When BaNi₂Pb₂O₇ [#139] is calculated with SevenNet-0 (machine-learned potential) (remark: not the ground state), the lowest Γ-point phonon frequency excluding acoustic modes (imaginary reported as negative) is 49.40 cm^-1.

When In₄AlGaP₂As₄ [#8] (+1.5% (001) biaxial strain) is calculated with PET-MAD-S 1.6+D3(BJ) (machine-learned potential), the lowest Γ-point phonon frequency excluding acoustic modes (imaginary reported as negative) is 45.68 cm^-1.

When AgGaS₂ [#166] is calculated with HSE06 (remark: doubtful: it includes the strain energy of another functional's geometry), the formation energy is -0.5 eV per atom. In the lab, AgGaS2 (I-42d) shows a formation enthalpy of -302.8 kJ/mol (298 K, EMF).

When Re₂FeSn₃ [#65] is calculated with HSE12s, the density of states N(E) averaged over approximately E_F ± 0.2 eV is 0.332 states/eV per atom, the electron spin polarization in an energy window around E_F is -9.17 % and the largest on-site spin moment is 3.378 Bohr magnetons.